Relaxed structures from a DFT study of an adatom of Ni on free-standing monolayer MoS2 (2H) under 4% biaxial tension

They can include metastable forms and reference structures, such as a clean host or a free molecule. Learned potentials proposed many of the starting structures, and made any amorphous part.

A slab (Mo36NiS72, charge +2, net moment 2 μB), relaxed in r2SCAN+rVV10:
109
Lattice="19.7951 0 0 -9.8976 17.1431 0 0 0 19" pbc="T T F"
S 6.597 1.907 7.446
S 9.895 1.906 7.438
S 13.192 1.907 7.44
S 16.485 1.909 7.447
S -1.655 4.762 7.441
S 1.656 4.756 7.449
S 4.951 4.758 7.446
S 8.246 4.76 7.438
S 11.542 4.761 7.435
S 14.839 4.762 7.437
S -3.301 7.62 7.432
S 0.003 7.615 7.437
S 3.302 7.617 7.439
S 6.599 7.615 7.438
S 9.895 7.614 7.435
S 13.193 7.616 7.432
S -4.949 10.473 7.432
S -1.648 10.477 7.433
S 1.654 10.477 7.437
S 4.953 10.475 7.439
S 8.248 10.47 7.441
S 11.545 10.469 7.437
S -6.6 13.327 7.441
S -3.301 13.336 7.437
S 0.004 13.336 7.436
S 3.309 13.338 7.443
S 9.896 13.321 7.447
S -4.951 16.198 7.449
S -1.649 16.193 7.439
S 1.651 16.193 7.439
S 0.001 1.912 7.467
S 3.302 1.906 7.461
S 6.611 13.333 7.453
S -8.24 16.187 7.467
S 4.955 16.2 7.453
S 8.248 16.19 7.474
Mo 0.009 0.005 8.949
Mo -1.65 8.571 8.949
Mo 14.844 8.569 8.948
Mo -3.299 11.427 8.949
Mo 3.312 0.006 8.983
Mo 6.604 0.002 8.961
Mo 9.898 0.002 8.955
Mo 13.191 0.004 8.96
Mo 16.484 0.026 8.981
Mo 1.662 2.864 8.983
Mo 4.955 2.86 8.971
Mo 8.249 2.859 8.958
Mo 11.542 2.86 8.955
Mo 14.835 2.864 8.963
Mo 18.12 2.869 8.969
Mo -0.001 5.714 8.959
Mo 3.304 5.717 8.961
Mo 6.601 5.714 8.958
Mo 9.896 5.713 8.953
Mo 13.191 5.715 8.952
Mo 16.488 5.72 8.953
Mo 1.652 8.571 8.953
Mo 4.952 8.57 8.955
Mo 8.248 8.565 8.955
Mo 11.546 8.565 8.952
Mo 0.002 11.429 8.951
Mo 3.304 11.429 8.955
Mo 6.6 11.421 8.96
Mo 9.898 11.414 8.963
Mo 13.198 11.418 8.953
Mo -4.949 14.284 8.958
Mo -1.648 14.287 8.953
Mo 1.653 14.288 8.955
Mo 4.956 14.289 8.965
Mo 8.266 14.262 8.981
Mo 11.545 14.257 8.969
S 3.313 1.912 10.492
S 6.609 1.906 10.48
S 9.897 1.906 10.473
S 13.184 1.91 10.476
S 16.474 1.927 10.488
S -0.025 1.96 10.522
S -1.664 4.78 10.475
S 1.655 4.779 10.481
S 4.956 4.769 10.48
S 8.251 4.763 10.474
S 11.544 4.764 10.471
S 14.836 4.773 10.472
S -3.303 7.624 10.467
S -0.001 7.623 10.469
S 3.302 7.624 10.473
S 6.6 7.617 10.473
S 9.898 7.614 10.471
S 13.196 7.618 10.468
S -4.946 10.47 10.467
S -1.649 10.476 10.466
S 1.651 10.477 10.469
S 4.948 10.471 10.474
S 8.247 10.461 10.477
S 11.552 10.461 10.472
S -6.589 13.311 10.475
S -3.296 13.33 10.469
S 0.002 13.333 10.468
S 3.3 13.334 10.474
S 6.597 13.317 10.481
S 9.907 13.302 10.488
S -8.212 16.14 10.522
S -4.931 16.186 10.48
S -1.643 16.189 10.472
S 1.646 16.191 10.473
S 4.934 16.197 10.481
S 8.236 16.183 10.511
Ni 0.036 0.02 11.568

A slab (Mo36NiS72, charge +1, net moment 1 μB), relaxed in r2SCAN+rVV10:
109
Lattice="19.7951 0 0 -9.8976 17.1431 0 0 0 19" pbc="T T F"
S 0.002 1.922 7.505
S 3.308 1.908 7.501
S 6.603 1.906 7.493
S 9.9 1.905 7.49
S 13.196 1.906 7.495
S 16.491 1.908 7.502
S -1.654 4.77 7.496
S 1.655 4.769 7.495
S 4.953 4.763 7.492
S 8.25 4.762 7.489
S 11.547 4.762 7.489
S 14.843 4.763 7.493
S -3.301 7.623 7.491
S 0 7.623 7.492
S 3.3 7.622 7.491
S 6.599 7.618 7.49
S 9.897 7.617 7.49
S 13.195 7.619 7.49
S -4.947 10.475 7.493
S -1.649 10.478 7.493
S 1.649 10.478 7.493
S 4.946 10.474 7.493
S 8.248 10.472 7.495
S 11.546 10.472 7.495
S -6.593 13.325 7.498
S -3.296 13.332 7.494
S 0.001 13.333 7.494
S 3.297 13.332 7.495
S 6.594 13.326 7.499
S 9.898 13.324 7.504
S -8.231 16.18 7.507
S -4.938 16.189 7.498
S -1.644 16.189 7.493
S 1.648 16.19 7.493
S 4.942 16.19 7.499
S 8.234 16.181 7.508
Mo 0.002 -0.001 8.981
Mo 3.319 0.004 9.02
Mo 6.609 0 9.012
Mo 9.899 0.001 9.011
Mo 13.19 0 9.013
Mo 16.48 0.004 9.021
Mo 1.665 2.871 9.018
Mo 4.956 2.86 9.015
Mo 8.252 2.859 9.009
Mo 11.546 2.859 9.01
Mo 14.842 2.861 9.016
Mo 18.134 2.871 9.019
Mo -3.304 5.722 9.01
Mo 0 5.721 9.011
Mo 3.304 5.721 9.009
Mo 6.602 5.715 9.008
Mo 9.898 5.714 9.008
Mo 13.194 5.716 9.009
Mo -4.95 8.571 9.01
Mo -1.65 8.574 9.011
Mo 1.65 8.574 9.011
Mo 4.949 8.57 9.01
Mo 8.248 8.567 9.01
Mo 11.546 8.568 9.01
Mo -6.595 11.421 9.012
Mo -3.298 11.427 9.012
Mo 0 11.429 9.013
Mo 3.297 11.427 9.013
Mo 6.594 11.42 9.013
Mo 9.897 11.421 9.018
Mo -4.942 14.282 9.015
Mo -1.646 14.285 9.013
Mo 1.649 14.285 9.013
Mo 4.944 14.283 9.015
Mo 8.243 14.267 9.022
Mo 11.553 14.267 9.021
S 3.313 1.912 10.532
S 6.609 1.907 10.529
S 9.899 1.907 10.528
S 13.19 1.907 10.53
S 16.487 1.912 10.533
S -1.656 4.78 10.528
S 1.657 4.779 10.527
S 4.955 4.768 10.528
S 8.251 4.763 10.527
S 11.545 4.763 10.527
S 14.841 4.769 10.529
S -3.302 7.624 10.529
S 0 7.624 10.529
S 3.301 7.623 10.528
S 6.599 7.617 10.528
S 9.897 7.615 10.528
S 13.195 7.618 10.528
S -4.946 10.471 10.53
S -1.649 10.476 10.531
S 1.649 10.476 10.531
S 4.945 10.471 10.53
S 8.245 10.466 10.531
S 11.549 10.467 10.531
S -6.586 13.318 10.531
S -3.293 13.33 10.532
S 0.001 13.332 10.532
S 3.295 13.331 10.533
S 6.587 13.318 10.532
S 9.898 13.32 10.534
S -4.929 16.188 10.53
S -1.643 16.19 10.53
S 1.646 16.19 10.531
S 4.932 16.188 10.531
S 0.003 1.935 10.552
S -8.22 16.175 10.553
S 8.224 16.175 10.554
Ni 0.003 0 11.511

A slab (Mo36NiS72, charge +1, net moment 1 μB), relaxed in r2SCAN+rVV10:
109
Lattice="19.7951 0 0 -9.8976 17.1431 0 0 0 19" pbc="T T F"
S 3.3 1.905 7.811
S 6.6 1.903 7.782
S 9.895 1.903 7.783
S 13.195 1.905 7.812
S -1.65 4.763 7.838
S 1.651 4.762 7.812
S 4.95 4.762 7.785
S 8.248 4.762 7.776
S 11.545 4.762 7.785
S 14.845 4.762 7.812
S -3.299 7.616 7.799
S 0 7.616 7.799
S 3.299 7.621 7.783
S 6.599 7.618 7.776
S 9.897 7.618 7.776
S 13.196 7.621 7.783
S -4.948 10.476 7.785
S -1.65 10.475 7.787
S 1.649 10.476 7.785
S 4.947 10.474 7.783
S 8.248 10.474 7.785
S 11.549 10.474 7.783
S -6.6 13.334 7.799
S -3.299 13.333 7.787
S 0 13.333 7.787
S 3.301 13.334 7.799
S 6.598 13.331 7.812
S 9.897 13.331 7.812
S -8.246 16.189 7.837
S -4.951 16.191 7.798
S -1.65 16.189 7.785
S 1.652 16.191 7.799
S 4.947 16.189 7.838
S -0.012 1.898 7.934
S 16.507 1.898 7.933
S 8.248 16.203 7.933
Mo 6.604 0 9.305
Mo 9.892 -0.001 9.306
Mo 13.179 -0.002 9.336
Mo 1.687 2.878 9.348
Mo 4.966 2.86 9.309
Mo 8.248 2.859 9.298
Mo 11.53 2.86 9.31
Mo 14.808 2.878 9.349
Mo -3.307 5.729 9.336
Mo 0.008 5.729 9.336
Mo 3.31 5.726 9.309
Mo 6.602 5.716 9.295
Mo 9.893 5.716 9.296
Mo 13.185 5.727 9.31
Mo -4.952 8.576 9.306
Mo -1.65 8.579 9.312
Mo 1.653 8.575 9.306
Mo 4.951 8.569 9.298
Mo 8.248 8.566 9.295
Mo 11.544 8.569 9.298
Mo -6.596 11.423 9.306
Mo -3.299 11.428 9.304
Mo 0 11.428 9.304
Mo 3.297 11.423 9.306
Mo 6.593 11.412 9.31
Mo 9.903 11.412 9.31
Mo 8.248 14.241 9.348
Mo -8.239 14.271 9.335
Mo -4.942 14.281 9.311
Mo -1.65 14.285 9.304
Mo 1.642 14.281 9.312
Mo 4.94 14.271 9.336
Mo -6.581 17.141 9.335
Mo -1.65 2.933 9.432
Mo -9.829 17.103 9.432
Mo 6.531 17.104 9.431
S 3.349 1.913 10.847
S 6.612 1.907 10.822
S 9.883 1.907 10.822
S 13.146 1.913 10.848
S 1.683 4.8 10.847
S 4.965 4.77 10.82
S 8.248 4.765 10.814
S 11.531 4.771 10.821
S 14.813 4.8 10.848
S -3.306 7.643 10.834
S 0.007 7.643 10.834
S 3.309 7.629 10.822
S 6.602 7.616 10.814
S 9.894 7.617 10.814
S 13.187 7.63 10.823
S -4.948 10.476 10.824
S -1.65 10.483 10.825
S 1.649 10.476 10.824
S 4.944 10.462 10.822
S 8.248 10.457 10.821
S 11.552 10.462 10.822
S -6.581 13.315 10.834
S -3.294 13.329 10.825
S -0.006 13.329 10.825
S 3.281 13.314 10.834
S 6.582 13.285 10.848
S 9.915 13.285 10.847
S -4.924 16.184 10.833
S -1.65 16.189 10.823
S 1.624 16.183 10.834
S -1.65 4.835 10.886
S -8.183 16.153 10.885
S 4.885 16.153 10.886
S 0.146 1.985 10.99
S 16.35 1.987 10.99
S 8.25 16.023 10.99
Ni 18.145 0.952 11.225

A slab (Mo36NiS72), relaxed in r2SCAN+rVV10:
109
Lattice="19.7951 0 0 -9.8976 17.1431 0 0 0 19" pbc="T T F"
S 0 1.913 7.533
S 3.306 1.908 7.529
S 6.6 1.906 7.524
S 9.898 1.905 7.522
S 13.196 1.906 7.525
S 16.49 1.908 7.529
S -1.652 4.764 7.524
S 1.653 4.764 7.524
S 4.951 4.762 7.525
S 8.249 4.762 7.523
S 11.547 4.762 7.523
S 14.845 4.762 7.525
S -3.299 7.62 7.52
S 0.001 7.618 7.521
S 3.301 7.62 7.521
S 6.599 7.618 7.523
S 9.898 7.618 7.523
S 13.197 7.618 7.522
S -4.947 10.474 7.52
S -1.648 10.476 7.518
S 1.65 10.476 7.519
S 4.949 10.474 7.521
S 8.249 10.474 7.525
S 11.547 10.474 7.525
S -6.597 13.329 7.522
S -3.299 13.333 7.52
S 0.001 13.333 7.518
S 3.3 13.333 7.521
S 6.598 13.329 7.523
S 9.898 13.325 7.529
S -8.241 16.186 7.532
S -4.945 16.192 7.522
S -1.647 16.19 7.519
S 1.649 16.19 7.52
S 4.946 16.191 7.523
S 8.241 16.186 7.532
Mo 0.001 0 9.004
Mo 3.315 0.009 9.046
Mo 6.604 -0.002 9.04
Mo 9.898 -0.001 9.038
Mo 13.192 -0.001 9.04
Mo 16.481 0.009 9.046
Mo 1.666 2.865 9.047
Mo 4.954 2.86 9.047
Mo 8.25 2.857 9.041
Mo 11.546 2.857 9.041
Mo 14.842 2.86 9.047
Mo 18.13 2.865 9.048
Mo -3.3 5.719 9.041
Mo 0.001 5.715 9.042
Mo 3.301 5.719 9.041
Mo 6.6 5.715 9.042
Mo 9.898 5.714 9.041
Mo 13.196 5.715 9.041
Mo -4.947 8.571 9.039
Mo -1.649 8.572 9.038
Mo 1.65 8.572 9.038
Mo 4.949 8.571 9.04
Mo 8.248 8.569 9.042
Mo 11.548 8.569 9.041
Mo -6.594 11.425 9.04
Mo -3.297 11.427 9.037
Mo 0.001 11.428 9.036
Mo 3.299 11.427 9.038
Mo 6.596 11.425 9.041
Mo 9.898 11.422 9.047
Mo -4.947 14.285 9.04
Mo -1.648 14.285 9.037
Mo 1.649 14.285 9.037
Mo 4.948 14.285 9.041
Mo 8.249 14.267 9.046
Mo 11.547 14.267 9.046
S 0.001 1.937 10.608
S 3.308 1.909 10.566
S 6.604 1.904 10.56
S 9.898 1.903 10.558
S 13.191 1.904 10.56
S 16.487 1.909 10.566
S -1.654 4.771 10.561
S 1.654 4.77 10.561
S 4.952 4.766 10.561
S 8.249 4.762 10.559
S 11.547 4.762 10.559
S 14.844 4.767 10.56
S -3.298 7.623 10.558
S 0.001 7.622 10.557
S 3.299 7.623 10.558
S 6.598 7.619 10.559
S 9.898 7.618 10.559
S 13.198 7.619 10.559
S -4.944 10.474 10.557
S -1.648 10.477 10.555
S 1.649 10.477 10.556
S 4.946 10.474 10.558
S 8.245 10.471 10.56
S 11.551 10.472 10.56
S -6.592 13.325 10.559
S -3.296 13.332 10.555
S 0.001 13.332 10.555
S 3.297 13.332 10.556
S 6.593 13.325 10.56
S 9.898 13.323 10.565
S -8.218 16.173 10.607
S -4.938 16.189 10.559
S -1.646 16.188 10.557
S 1.647 16.188 10.557
S 4.939 16.19 10.56
S 8.219 16.173 10.607
Ni -9.896 17.14 11.482

A slab (Mo36NiS72), relaxed in r2SCAN+rVV10:
109
Lattice="19.7951 0 0 -9.8976 17.1431 0 0 0 19" pbc="T T F"
S 3.3 1.901 7.748
S 6.6 1.901 7.725
S 9.897 1.901 7.725
S 13.197 1.901 7.748
S 1.648 4.763 7.748
S 4.949 4.762 7.726
S 8.248 4.761 7.72
S 11.547 4.762 7.726
S 14.849 4.763 7.748
S -3.297 7.616 7.737
S -0.001 7.616 7.737
S 3.298 7.621 7.725
S 6.598 7.619 7.72
S 9.899 7.619 7.72
S 13.199 7.621 7.725
S -4.946 10.477 7.727
S -1.649 10.476 7.728
S 1.648 10.477 7.727
S 4.946 10.477 7.725
S 8.249 10.476 7.726
S 11.551 10.477 7.725
S -6.599 13.336 7.737
S -3.299 13.333 7.728
S 0.001 13.333 7.728
S 3.301 13.336 7.737
S 6.596 13.334 7.748
S 9.901 13.334 7.749
S -4.951 16.19 7.737
S -1.649 16.188 7.727
S 1.653 16.19 7.737
S -0.01 1.898 7.838
S 16.507 1.898 7.838
S -1.649 4.757 7.77
S -8.252 16.193 7.77
S 4.954 16.193 7.77
S 8.249 16.203 7.838
Mo 4.962 2.859 9.249
Mo 8.249 2.857 9.24
Mo 11.535 2.859 9.249
Mo 3.307 5.724 9.249
Mo 6.601 5.715 9.238
Mo 9.896 5.715 9.238
Mo 13.19 5.724 9.249
Mo -4.949 8.575 9.247
Mo 1.651 8.575 9.247
Mo 4.949 8.571 9.24
Mo 8.248 8.568 9.238
Mo 11.548 8.571 9.24
Mo -6.595 11.425 9.247
Mo -3.297 11.429 9.246
Mo -0.001 11.429 9.246
Mo 3.296 11.425 9.247
Mo 6.595 11.417 9.249
Mo 9.903 11.417 9.249
Mo -1.649 14.284 9.246
Mo -3.295 17.141 9.247
Mo -0.004 17.141 9.247
Mo -1.649 2.905 9.346
Mo 1.68 2.873 9.276
Mo 14.817 2.874 9.276
Mo -3.301 5.728 9.272
Mo 0.003 5.728 9.272
Mo -1.649 8.577 9.251
Mo -8.237 14.277 9.272
Mo -4.943 14.282 9.252
Mo 1.645 14.282 9.251
Mo 4.939 14.277 9.272
Mo 8.248 14.251 9.276
Mo -9.856 17.119 9.346
Mo -6.585 17.138 9.272
Mo 3.287 17.138 9.272
Mo 6.558 17.119 9.346
S 3.338 1.91 10.781
S 6.609 1.905 10.763
S 9.888 1.905 10.763
S 13.159 1.91 10.781
S -1.649 4.814 10.817
S 1.674 4.792 10.781
S 4.961 4.768 10.762
S 8.249 4.763 10.756
S 11.537 4.768 10.762
S 14.823 4.792 10.781
S -3.302 7.638 10.775
S 0.004 7.638 10.775
S 3.306 7.627 10.763
S 6.601 7.618 10.756
S 9.896 7.618 10.756
S 13.191 7.627 10.763
S -4.947 10.477 10.765
S -1.649 10.481 10.767
S 1.648 10.477 10.765
S 4.945 10.466 10.763
S 8.248 10.463 10.762
S 11.552 10.466 10.763
S -6.583 13.32 10.775
S -3.294 13.33 10.767
S -0.004 13.33 10.766
S 3.285 13.32 10.775
S 6.585 13.297 10.781
S 9.912 13.297 10.781
S -8.202 16.164 10.817
S -4.929 16.184 10.775
S -1.649 16.188 10.765
S 1.631 16.184 10.775
S 4.904 16.164 10.816
S 0.117 1.971 10.909
S 16.381 1.972 10.909
S 8.249 16.057 10.909
Ni 18.146 0.952 11.28

A slab (Mo36NiS72, net moment 2 μB), relaxed in r2SCAN+rVV10:
109
Lattice="19.7951 0 0 -9.8976 17.1431 0 0 0 19" pbc="T T F"
S 6.604 1.904 7.841
S 9.895 1.903 7.841
S 4.953 4.764 7.842
S 8.25 4.764 7.832
S 11.546 4.764 7.842
S 3.302 7.623 7.836
S 6.601 7.621 7.83
S 9.898 7.621 7.83
S 13.197 7.623 7.836
S -4.944 10.475 7.837
S -1.649 10.475 7.837
S 1.647 10.475 7.837
S 4.946 10.477 7.836
S 8.249 10.479 7.84
S 11.552 10.477 7.836
S -3.295 13.329 7.839
S -0.004 13.329 7.84
S -1.649 16.184 7.839
S 3.311 1.9 7.872
S 13.189 1.899 7.871
S -1.647 4.785 7.887
S 1.655 4.763 7.873
S 14.844 4.761 7.872
S -3.299 7.622 7.851
S 0.002 7.623 7.851
S -6.59 13.329 7.854
S 3.291 13.327 7.853
S 6.594 13.339 7.869
S 9.902 13.339 7.869
S -8.208 16.179 7.888
S -4.933 16.186 7.853
S 1.635 16.185 7.853
S 4.908 16.175 7.888
S -0.014 1.912 8.005
S 16.519 1.911 8.006
S 8.252 16.229 8.011
Mo 8.25 8.57 9.349
Mo 1.702 2.88 9.408
Mo 4.969 2.861 9.367
Mo 8.25 2.862 9.354
Mo 11.531 2.861 9.367
Mo 14.798 2.878 9.407
Mo -3.302 5.74 9.391
Mo 0.007 5.743 9.391
Mo 3.314 5.732 9.365
Mo 6.605 5.72 9.351
Mo 9.895 5.72 9.35
Mo 13.185 5.731 9.364
Mo -4.952 8.578 9.358
Mo -1.648 8.584 9.363
Mo 1.655 8.578 9.358
Mo 4.953 8.573 9.351
Mo 11.546 8.573 9.35
Mo -6.589 11.419 9.358
Mo -3.296 11.426 9.357
Mo -0.002 11.426 9.357
Mo 3.291 11.418 9.358
Mo 6.592 11.416 9.363
Mo 9.907 11.415 9.362
Mo 8.248 14.241 9.404
Mo -8.222 14.268 9.393
Mo -4.931 14.277 9.366
Mo -1.649 14.28 9.358
Mo 1.633 14.276 9.366
Mo 4.923 14.265 9.393
Mo -6.553 17.133 9.394
Mo -3.284 17.139 9.362
Mo -0.014 17.138 9.362
Mo 3.255 17.132 9.394
Mo -1.642 2.986 9.503
Mo -9.762 17.099 9.486
Mo 6.465 17.092 9.482
S 3.361 1.909 10.904
S 6.618 1.907 10.877
S 9.882 1.907 10.877
S 13.139 1.909 10.904
S 1.688 4.806 10.899
S 4.968 4.775 10.876
S 8.25 4.769 10.869
S 11.532 4.774 10.875
S 14.812 4.804 10.898
S 3.312 7.633 10.875
S 6.604 7.622 10.867
S 9.896 7.621 10.867
S 13.187 7.633 10.875
S -3.306 7.652 10.887
S 0.009 7.653 10.888
S -4.944 10.475 10.876
S -1.649 10.482 10.879
S 1.646 10.475 10.877
S 4.943 10.465 10.874
S 8.25 10.462 10.872
S 11.555 10.464 10.874
S -6.569 13.306 10.887
S -3.288 13.323 10.88
S -0.01 13.323 10.88
S 3.27 13.305 10.888
S 6.578 13.288 10.899
S 9.919 13.288 10.898
S -4.904 16.176 10.892
S -1.649 16.183 10.88
S 1.606 16.176 10.892
S 16.36 2.016 11.048
S -1.647 4.872 10.953
S 8.252 16.024 11.032
S -8.144 16.14 10.951
S 4.846 16.138 10.951
S 0.142 2.016 11.052
Ni 18.147 0.947 11.17

A slab (Mo36NiS72, net moment 2 μB), relaxed in r2SCAN+rVV10:
109
Lattice="19.7951 0 0 -9.8976 17.1431 0 0 0 19" pbc="T T F"
S 0.002 1.923 7.517
S 3.311 1.909 7.514
S 6.605 1.906 7.508
S 9.9 1.904 7.506
S 13.196 1.906 7.51
S 16.488 1.91 7.516
S -1.652 4.775 7.51
S 1.654 4.775 7.508
S 4.954 4.763 7.506
S 8.252 4.762 7.504
S 11.547 4.762 7.505
S 14.844 4.763 7.509
S -3.3 7.625 7.507
S 0 7.626 7.507
S 3.301 7.624 7.506
S 6.599 7.618 7.503
S 9.899 7.616 7.504
S 13.198 7.619 7.505
S -4.944 10.473 7.508
S -1.646 10.478 7.51
S 1.648 10.478 7.509
S 4.945 10.472 7.507
S 8.249 10.471 7.507
S 11.547 10.471 7.507
S -6.587 13.323 7.511
S -3.292 13.33 7.509
S 0.001 13.331 7.511
S 3.294 13.331 7.509
S 6.589 13.324 7.51
S 9.898 13.321 7.514
S -8.231 16.18 7.517
S -4.934 16.186 7.511
S -1.642 16.188 7.509
S 1.647 16.189 7.509
S 4.938 16.187 7.512
S 8.233 16.181 7.518
Mo 0.002 -0.001 8.985
Mo 3.322 0.003 9.027
Mo 6.61 0 9.023
Mo 9.899 0 9.024
Mo 13.189 0 9.025
Mo 16.476 0.003 9.029
Mo -1.661 2.875 9.027
Mo 1.666 2.875 9.026
Mo 4.959 2.861 9.025
Mo 8.253 2.858 9.021
Mo 11.546 2.858 9.022
Mo 14.841 2.862 9.028
Mo -3.304 5.723 9.023
Mo 0.001 5.726 9.023
Mo 3.306 5.722 9.021
Mo 6.603 5.716 9.02
Mo 9.899 5.714 9.02
Mo 13.195 5.716 9.022
Mo -4.948 8.571 9.023
Mo -1.649 8.575 9.025
Mo 1.65 8.575 9.024
Mo 4.95 8.571 9.021
Mo 8.248 8.567 9.02
Mo 11.548 8.567 9.021
Mo -6.593 11.419 9.023
Mo -3.295 11.427 9.026
Mo 0.001 11.429 9.027
Mo 3.296 11.427 9.025
Mo 6.594 11.419 9.022
Mo 9.898 11.418 9.026
Mo -4.938 14.279 9.025
Mo -1.645 14.284 9.026
Mo 1.648 14.284 9.027
Mo 4.94 14.28 9.025
Mo 8.241 14.263 9.027
Mo 11.556 14.264 9.027
S 3.313 1.911 10.536
S 6.608 1.907 10.538
S 9.899 1.906 10.539
S 13.191 1.907 10.54
S 16.487 1.912 10.538
S -1.654 4.782 10.537
S 1.657 4.781 10.535
S 4.956 4.768 10.536
S 8.252 4.764 10.536
S 11.545 4.764 10.537
S 14.842 4.768 10.539
S -3.301 7.625 10.539
S 0.001 7.626 10.541
S 3.303 7.624 10.538
S 6.599 7.618 10.536
S 9.898 7.615 10.536
S 13.197 7.619 10.538
S -4.945 10.471 10.539
S -1.647 10.477 10.543
S 1.649 10.476 10.542
S 4.946 10.47 10.539
S 8.246 10.467 10.537
S 11.55 10.467 10.538
S -6.584 13.318 10.537
S -3.292 13.33 10.543
S 0.001 13.331 10.544
S 3.294 13.329 10.543
S 6.585 13.317 10.537
S 9.898 13.318 10.537
S -4.928 16.186 10.537
S -1.642 16.19 10.541
S 1.645 16.19 10.541
S 4.932 16.186 10.538
S 0.004 1.937 10.556
S -8.222 16.174 10.557
S 8.224 16.173 10.557
Ni 0 0.002 11.497

A slab (Mo36NiS72, charge +1, net moment 1 μB), relaxed in HSE06:
109
Lattice="19.6581 0 0 -9.829 17.0244 0 0 0 19" pbc="T T F"
S 0.001 1.895 7.42
S 3.288 1.895 7.398
S 6.558 1.894 7.388
S 9.832 1.893 7.383
S 13.107 1.894 7.39
S 16.379 1.894 7.405
S -1.642 4.724 7.395
S 1.646 4.729 7.39
S 4.922 4.729 7.386
S 8.196 4.729 7.382
S 11.469 4.728 7.384
S 14.742 4.727 7.39
S -3.278 7.565 7.383
S 0 7.563 7.383
S 3.28 7.567 7.379
S 6.557 7.564 7.38
S 9.832 7.563 7.382
S 13.106 7.563 7.383
S -4.916 10.403 7.384
S -1.641 10.405 7.38
S 1.638 10.404 7.378
S 4.916 10.401 7.379
S 8.195 10.398 7.386
S 11.468 10.399 7.388
S -6.562 13.241 7.399
S -3.284 13.246 7.387
S -0.002 13.243 7.38
S 3.28 13.244 7.383
S 6.557 13.235 7.39
S 9.833 13.23 7.398
S -8.193 16.08 7.425
S -4.918 16.087 7.399
S -1.638 16.081 7.384
S 1.639 16.081 7.383
S 4.917 16.085 7.395
S 8.189 16.076 7.42
Mo 3.29 0.02 8.922
Mo 6.56 0.003 8.9
Mo 9.83 0.001 8.894
Mo 13.1 0.001 8.899
Mo 16.368 0.007 8.922
Mo 19.654 0.003 8.91
Mo 1.663 2.849 8.912
Mo 4.926 2.844 8.905
Mo 8.197 2.84 8.895
Mo 11.467 2.839 8.896
Mo 14.739 2.841 8.909
Mo 18.007 2.846 8.922
Mo -3.279 5.679 8.899
Mo 0.002 5.675 8.899
Mo 3.284 5.681 8.895
Mo 6.559 5.676 8.893
Mo 9.832 5.674 8.893
Mo 13.104 5.675 8.896
Mo -4.915 8.511 8.894
Mo -1.639 8.513 8.892
Mo 1.64 8.513 8.89
Mo 4.917 8.511 8.89
Mo 8.193 8.507 8.893
Mo 11.469 8.507 8.895
Mo -3.278 11.35 8.893
Mo 3.277 11.348 8.89
Mo 6.551 11.34 8.895
Mo 9.83 11.337 8.905
Mo 13.107 11.343 8.9
Mo 0 11.35 8.889
Mo -4.919 14.19 8.904
Mo -1.639 14.189 8.893
Mo 1.638 14.188 8.892
Mo 4.915 14.185 8.899
Mo 8.193 14.16 8.912
Mo 11.457 14.166 8.922
S 0.016 1.948 10.443
S 3.3 1.911 10.423
S 6.567 1.896 10.41
S 9.831 1.892 10.406
S 13.096 1.893 10.412
S 16.367 1.901 10.426
S -1.645 4.749 10.414
S 1.652 4.749 10.41
S 4.925 4.74 10.408
S 8.196 4.731 10.405
S 11.466 4.73 10.406
S 14.738 4.737 10.412
S -3.277 7.573 10.405
S 0.002 7.571 10.403
S 3.28 7.573 10.402
S 6.555 7.566 10.403
S 9.83 7.562 10.405
S 13.106 7.565 10.406
S -4.911 10.399 10.406
S -1.637 10.405 10.401
S 1.638 10.404 10.399
S 4.911 10.398 10.402
S 8.187 10.39 10.408
S 11.471 10.39 10.41
S -6.546 13.224 10.416
S -3.274 13.24 10.406
S 0 13.24 10.401
S 3.273 13.238 10.403
S 6.543 13.22 10.41
S 9.824 13.212 10.423
S 8.15 16.037 10.443
S -8.161 16.062 10.446
S -4.896 16.082 10.416
S -1.632 16.078 10.406
S 1.633 16.077 10.405
S 4.894 16.075 10.414
Ni 19.624 0.02 11.622
